crystal; system; theory; result
sapphire (aluminum oxide); C_{Al}-Mg_{Al} pair, charge -1, spin 1/2, about C1 symmetry; DD-PBE0 on HSE06 geometries; "net spin on all the Al atoms 0.04 electrons; net spin on all the C atoms 0.72 electrons; net spin on all the Mg atoms 0.00 electrons; net spin on all the O atoms 0.24 electrons"
wurtzite aluminum nitride; C_{N}-Ge_{Al} pair, charge +1, spin 1/2, about Cs symmetry; HSE06 hybrid DFT; "net spin on all the Al atoms 0.11 electrons; net spin on all the C atoms 0.61 electrons; net spin on all the Ge atoms 0.00 electrons; net spin on all the N atoms 0.28 electrons"